When YScInN₃ (yttrium scandium indium nitride) (Imm2) is calculated with HSE06, the computed bandgap energy is 2.28 eV.

We ran DSH on CdNb₂O₆ (cadmium niobium oxide) (C2/m) (-2.4% biaxial strain parallel to (001)) and found that its computed smallest direct gap is 5.973 eV and its 50th-percentile optical transition energy is 10.38 eV.